Simulation summary

| crystal | symmetry | case | functional | result |
|---|---|---|---|---|
| Y₂AgO₂ | I4/mmm, no. 139 | - | MACE-MPA-0 (machine-learned potential) | lowest zone-center optical phonon frequency (negative if imaginary) 68.55 cm^-1 |
| Ag₂O₃ | Fdd2, no. 43 | -1.5% uniaxial strain along [001] | r2SCAN+D4+SOC | energy relative to the unstrained structure 0.388 meV/atom; applied uniaxial stress (σ > 0 for tension) -0.654 GPa |